Relaxed structures from a DFT study of B on Ge's site next to Sb on Ge's site in Ge (Fd-3m); at the measured lattice

They can include metastable forms, forms that only their symmetry keeps from distorting, and reference structures, such as a clean host or a free molecule. Many lattices were held, and may come from another functional. Learned potentials proposed many of the starting structures, and made any amorphous part.

A supercell with the defect (1 B, 62 Ge and 1 Sb atoms), relaxed in r2SCAN:
64
Lattice="-11.3141 0.0001 0 -0.0001 11.3155 0 0 0 -11.3156" pbc="T T T"
Ge -10.742 0.573 -10.781
Sb -1.956 9.359 -10.773
Ge -4.961 0.74 -10.629
Ge -7.8 3.515 -10.613
Ge -2.116 3.53 -10.614
Ge -10.575 6.354 -10.629
Ge -4.96 6.355 -10.593
Ge -7.784 9.199 -10.614
Ge -0.687 2.078 -9.26
Ge -9.236 10.628 -9.26
Ge -6.373 2.128 -9.196
Ge -9.186 4.942 -9.196
Ge -3.532 4.938 -9.198
Ge -6.376 7.783 -9.198
Ge -0.631 7.733 -9.147
Ge -3.582 10.684 -9.147
Ge -7.803 0.703 -7.805
Ge -2.101 0.739 -7.768
Ge -10.611 3.512 -7.805
Ge -4.953 3.533 -7.777
Ge -7.782 6.362 -7.777
Ge -2.137 6.355 -7.77
Ge -10.575 9.214 -7.768
Ge -4.96 9.179 -7.77
Ge -9.191 2.124 -6.373
Ge -3.534 2.128 -6.356
Ge -0.698 4.94 -6.354
Ge -6.361 4.953 -6.367
Ge -9.186 7.781 -6.356
Ge -3.532 7.783 -6.353
Ge -6.375 10.617 -6.354
Ge -0.7 10.616 -6.361
Ge -7.776 3.538 -4.953
Ge -10.599 0.715 -4.944
Ge -4.925 0.704 -4.926
Ge -2.117 3.515 -4.929
Ge -10.611 6.39 -4.926
Ge -4.953 6.362 -4.947
Ge -7.8 9.198 -4.929
Ge -2.117 9.199 -4.945
Ge -6.356 2.123 -3.538
Ge -0.714 2.089 -3.504
Ge -3.534 4.942 -3.542
Ge -9.191 4.958 -3.538
Ge -6.373 7.781 -3.542
Ge -0.687 7.846 -3.493
Ge -9.225 10.602 -3.503
Ge -3.469 10.628 -3.493
Ge -2.101 6.353 -2.154
Ge -4.961 9.214 -2.154
Ge -7.786 0.715 -2.13
Ge -10.599 3.529 -2.13
Ge -4.925 3.512 -2.118
Ge -7.803 6.39 -2.118
Ge -1.949 0.572 -1.987
Ge -10.742 9.366 -1.987
Ge -3.582 7.733 -0.783
B -0.606 10.709 -0.808
Ge -9.225 2.089 -0.7
Ge -3.469 2.078 -0.727
Ge -6.375 4.94 -0.716
Ge -0.699 4.947 -0.714
Ge -9.236 7.846 -0.727
Ge -6.368 10.616 -0.714

A supercell with the defect (1 B, 62 Ge and 1 Sb atoms), relaxed in HSE06:
64
Lattice="-11.3141 0.0001 0 -0.0001 11.3155 0 0 0 -11.3156" pbc="T T T"
Ge -10.746 0.569 -10.783
Sb -1.956 9.359 -10.774
Ge -4.959 0.739 -10.629
Ge -7.798 3.516 -10.612
Ge -2.119 3.531 -10.611
Ge -10.576 6.355 -10.629
Ge -4.956 6.358 -10.594
Ge -7.783 9.196 -10.611
Ge -0.687 2.078 -9.262
Ge -9.236 10.629 -9.262
Ge -6.371 2.128 -9.196
Ge -9.187 4.944 -9.196
Ge -3.532 4.941 -9.197
Ge -0.632 7.737 -9.151
Ge -6.373 7.783 -9.197
Ge -3.578 10.683 -9.152
Ge -7.803 0.703 -7.804
Ge -2.101 0.738 -7.77
Ge -10.611 3.512 -7.804
Ge -4.954 3.534 -7.776
Ge -7.781 6.361 -7.776
Ge -2.136 6.358 -7.773
Ge -10.576 9.214 -7.77
Ge -4.957 9.179 -7.773
Ge -9.192 2.122 -6.372
Ge -3.534 2.128 -6.358
Ge -0.699 4.943 -6.357
Ge -6.364 4.951 -6.365
Ge -9.187 7.781 -6.358
Ge -3.532 7.783 -6.356
Ge -6.372 10.616 -6.357
Ge -0.702 10.613 -6.364
Ge -10.602 0.712 -4.944
Ge -4.925 0.703 -4.926
Ge -7.779 3.535 -4.95
Ge -2.118 3.516 -4.931
Ge -10.611 6.389 -4.926
Ge -4.954 6.361 -4.948
Ge -7.798 9.197 -4.931
Ge -2.119 9.196 -4.946
Ge -6.357 2.122 -3.536
Ge -0.715 2.089 -3.504
Ge -3.534 4.944 -3.542
Ge -9.192 4.958 -3.536
Ge -6.371 7.781 -3.542
Ge -0.687 7.848 -3.492
Ge -9.225 10.601 -3.504
Ge -3.467 10.629 -3.492
Ge -2.101 6.355 -2.153
Ge -4.959 9.214 -2.153
Ge -7.786 0.712 -2.127
Ge -10.602 3.529 -2.127
Ge -4.925 3.512 -2.118
Ge -7.803 6.39 -2.118
Ge -1.947 0.568 -1.983
Ge -10.746 9.369 -1.983
Ge -3.578 7.737 -0.782
B -0.611 10.704 -0.803
Ge -9.225 2.09 -0.7
Ge -3.467 2.078 -0.728
Ge -6.372 4.943 -0.715
Ge -0.702 4.949 -0.712
Ge -9.236 7.848 -0.728
Ge -6.366 10.613 -0.712

A supercell with the defect (1 B, 62 Ge and 1 Sb atoms), relaxed in PBEsol:
64
Lattice="-11.3141 0.0001 0 -0.0001 11.3155 0 0 0 -11.3156" pbc="T T T"
Ge -10.748 0.566 -10.786
Sb -1.947 9.368 -10.782
Ge -4.96 0.74 -10.63
Ge -7.798 3.517 -10.611
Ge -2.118 3.532 -10.612
Ge -10.574 6.355 -10.63
Ge -4.956 6.359 -10.593
Ge -7.783 9.197 -10.612
Ge -0.686 2.076 -9.265
Ge -9.238 10.629 -9.265
Ge -6.371 2.127 -9.195
Ge -9.188 4.943 -9.195
Ge -3.533 4.94 -9.196
Ge -0.63 7.736 -9.15
Ge -6.375 7.782 -9.196
Ge -3.579 10.685 -9.15
Ge -7.804 0.702 -7.805
Ge -2.101 0.74 -7.77
Ge -10.612 3.51 -7.805
Ge -4.954 3.533 -7.775
Ge -7.782 6.361 -7.775
Ge -2.137 6.358 -7.773
Ge -10.574 9.214 -7.77
Ge -4.957 9.178 -7.773
Ge -9.193 2.121 -6.371
Ge -3.535 2.127 -6.358
Ge -0.699 4.943 -6.357
Ge -6.364 4.951 -6.365
Ge -9.187 7.78 -6.358
Ge -3.533 7.782 -6.354
Ge -6.372 10.617 -6.357
Ge -0.701 10.614 -6.364
Ge -10.603 0.711 -4.942
Ge -4.925 0.703 -4.925
Ge -7.78 3.535 -4.95
Ge -2.12 3.517 -4.931
Ge -10.612 6.39 -4.925
Ge -4.954 6.36 -4.947
Ge -7.798 9.196 -4.931
Ge -2.118 9.197 -4.947
Ge -6.358 2.121 -3.535
Ge -0.718 2.089 -3.504
Ge -3.535 4.943 -3.541
Ge -9.193 4.957 -3.535
Ge -6.371 7.78 -3.541
Ge -0.686 7.851 -3.491
Ge -9.225 10.597 -3.504
Ge -3.464 10.629 -3.491
Ge -2.101 6.355 -2.155
Ge -4.96 9.214 -2.155
Ge -7.787 0.711 -2.126
Ge -10.603 3.527 -2.126
Ge -4.925 3.51 -2.117
Ge -7.805 6.39 -2.117
Ge -1.944 0.566 -1.981
Ge -10.749 9.371 -1.981
Ge -3.579 7.736 -0.784
B -0.604 10.712 -0.81
Ge -9.225 2.089 -0.696
Ge -3.464 2.076 -0.728
Ge -6.372 4.943 -0.715
Ge -0.701 4.949 -0.713
Ge -9.238 7.851 -0.728
Ge -6.365 10.614 -0.713

A supercell with the defect (1 B, 62 Ge and 1 Sb atoms), relaxed in RPBE:
64
Lattice="-11.3141 0.0001 0 -0.0001 11.3155 0 0 0 -11.3156" pbc="T T T"
Ge -10.75 0.564 -10.789
Sb -1.949 9.367 -10.781
Ge -4.958 0.741 -10.631
Ge -7.798 3.517 -10.611
Ge -2.118 3.532 -10.612
Ge -10.573 6.357 -10.631
Ge -4.956 6.359 -10.593
Ge -7.783 9.197 -10.612
Ge -0.683 2.076 -9.267
Ge -9.239 10.632 -9.267
Ge -6.371 2.126 -9.195
Ge -9.188 4.944 -9.195
Ge -3.533 4.94 -9.196
Ge -0.632 7.736 -9.151
Ge -6.375 7.782 -9.196
Ge -3.579 10.683 -9.151
Ge -7.804 0.701 -7.805
Ge -2.099 0.741 -7.771
Ge -10.613 3.51 -7.805
Ge -4.954 3.533 -7.775
Ge -7.782 6.361 -7.775
Ge -2.137 6.358 -7.773
Ge -10.574 9.216 -7.771
Ge -4.957 9.178 -7.773
Ge -9.193 2.121 -6.371
Ge -3.535 2.126 -6.358
Ge -0.699 4.943 -6.357
Ge -6.364 4.95 -6.364
Ge -9.188 7.78 -6.358
Ge -3.533 7.782 -6.354
Ge -6.372 10.616 -6.357
Ge -0.702 10.614 -6.364
Ge -10.602 0.712 -4.943
Ge -4.925 0.702 -4.925
Ge -7.78 3.535 -4.95
Ge -2.119 3.517 -4.931
Ge -10.613 6.39 -4.925
Ge -4.954 6.36 -4.947
Ge -7.798 9.196 -4.931
Ge -2.119 9.197 -4.947
Ge -6.358 2.121 -3.535
Ge -0.719 2.088 -3.503
Ge -3.535 4.944 -3.54
Ge -9.193 4.957 -3.535
Ge -6.371 7.78 -3.54
Ge -0.684 7.852 -3.49
Ge -9.226 10.597 -3.503
Ge -3.463 10.632 -3.49
Ge -2.099 6.356 -2.155
Ge -4.958 9.216 -2.155
Ge -7.787 0.712 -2.127
Ge -10.602 3.528 -2.127
Ge -4.925 3.51 -2.116
Ge -7.804 6.39 -2.116
Ge -1.941 0.563 -1.978
Ge -10.751 9.374 -1.978
Ge -3.578 7.737 -0.782
B -0.609 10.707 -0.805
Ge -9.226 2.089 -0.696
Ge -3.462 2.076 -0.731
Ge -6.372 4.943 -0.715
Ge -0.702 4.95 -0.712
Ge -9.238 7.853 -0.731
Ge -6.365 10.614 -0.712
